Simulation summary

gaseous Ga(NMe3) (name: (trimethylamine)gallium) was studied in ωB97X-D3(BJ), where its r(Ga-N) equals 2.354 Å.